Calculated properties

| compound | space group | system | functional | remark | result |
|---|---|---|---|---|---|
| Ti8CN7 | Fm-3m | at 600 K | DFT-r2SCAN | - | frequency at 50% cumulative lattice thermal conductivity 142 cm^-1; frequency at 90% cumulative lattice thermal conductivity 213 cm^-1 |
| trigonal LaGaTeO₆ | P3̄1c | T = 300 K | DFT-r2SCAN | - | Λ_median of heat-carrying phonons 26 nm; median v_g of heat-carrying phonons 2.9 km s⁻¹; median relaxation time of heat-carrying phonons 9.2 ps |
| trigonal BaMg₂BiSb | P3m1 | T = 300 K | r2SCAN+rVV10 | - | percentage ratio of third-order to harmonic forces under classical thermal sampling 20; percent 4-phonon contribution to τ⁻¹ of heat-carrying phonons 12; Wigner coherence term as a percentage of total κ_L 1 |
| monoclinic Ag₂CdSnSeS₃ | Cm | - | r2SCAN + spin-orbit coupling | The undoped crystal's own electrons and holes change the coefficient by 10 μV/K or more up to 10¹⁸ per cm³ at 600 K and up to 10¹⁹ at 900 K, and the second set's often at heavier doping and lower temperature too. Those values, of which some even have their sign reversed, hang on the gap, and on giving electrons and holes the same relaxation time. r2SCAN usually makes a gap too narrow. HSE06 gives these bands a gap of 1.14 eV | lowest principal conductivity over scattering time at 300 K without doping 5.9e-05 ×10¹⁸ per Ω m s; lowest principal conductivity over scattering time at 600 K without doping 0.028 ×10¹⁸ per Ω m s; lowest principal conductivity over scattering time at 900 K without doping 0.28 ×10¹⁸ per Ω m s |